* β-Si3N4(0001) with 6.0 NH2 and 6.0 NH per nm², etch step (*N)2(*NH)Si(CH3) + HCl(g) → (*N)2(*NH)SiCl + CH4(g) (HCl replacing CH3), 1.50 nm² cell: rev-vdW-DF2//r2SCAN+rVV10 (remark: r2SCAN+rVV10 missed its lab check on barriers; a higher saddle may lie on the way; a proton is already shared or passed in the adsorbed state; the saddle may be that of another motion) activation energy from the adsorbed state 1.90 eV, overall reaction barrier, taken as the greatest climb from any state to a later one on the energy profile including desorption 1.90 eV
* (101) surface of α-cristobalite SiO2 with 4.9 Q³ silanols per nm², reaction O-WF5* + tBuOH → O-WF4(OtBu)* + HF (co-reactant's ligand exchange; following O-H* + WF6 → O-WF5* + HF; the grafted W is bonded to one O of the surface), slab area 1.63 nm² per cell: HSE06-D3(BJ)//r2SCAN+rVV10 (remark: r2SCAN+rVV10 missed its lab check on barriers; a higher saddle may lie on the way) activation energy from the adsorbed state 1.26 eV, energy of the activated complex with the isolated reactants taken as zero 0.26 eV, reverse energy barrier from the product state before desorption 0.88 eV
* H-covered Si(001)-2×1, reaction Ga(CH3)3(g) + H* → Ga(CH3)2* + CH4(g) (exchange with a surface group; the two bonds swap partners) at a surface Ge atom next to Si, 2.36 nm² cell: RPBE//r2SCAN+rVV10 (remark: not checked against measurements) activation energy from the adsorbed state 0.98 eV, energy of the activated complex with the isolated reactants taken as zero 1.25 eV, reverse energy barrier from the product state before desorption 1.85 eV, overall barrier for reaction and desorption, taken as the largest uphill energy difference from any earlier to any later state 1.25 eV
* clean Ge(111)-(2×2) adatom reconstruction, reaction SnH4(g) → SnH3* + H* (dissociative adsorption; SnH3 goes to the Ge rest atom and H to the Ge adatom) at an adatom and the nearest rest atom (bare Ge and bare Ge), periodic surface cell, 1.66 nm²: rev-vdW-DF2//r2SCAN+rVV10 (remark: r2SCAN+rVV10 missed its lab check on barriers; a barrierless path may exist; a lower path may exist) activation energy from the adsorbed state 0.53 eV, ΔE‡ measured from the infinitely separated reactants 0.25 eV, barrier for the reverse reaction 1.19 eV, maximum uphill energy along the reaction pathway, from any state to any later one 0.53 eV